We ran r²SCAN ΔSCF on r²SCAN+rVV10 geometries on an F atom (bonded to C; F-C 1.34 Å; one of 3 alike) of intact adsorbed hexafluoroacetylacetone (enol) on pristine ruthenium (0001) substrate (coverage 0.99 × 10¹⁴ cm⁻²) (remark: not checked against measurements) and found that its core-level F 1s binding-energy shift (relative to F bonded to C in gaseous Hhfac, 1.34 Å from its heavy neighbour, after adding the adsorbate-free surface's work function) is -1.95 eV, its initial-state part of the F 1s shift (relative to F bonded to C in gaseous Hhfac, 1.34 Å from its heavy neighbour, after adding the adsorbate-free surface's work function) is 0.27 eV and its final-state (screening) part of the F 1s shift (relative to F bonded to C in gaseous Hhfac, 1.34 Å from its heavy neighbour, after adding the adsorbate-free surface's work function) is -2.22 eV.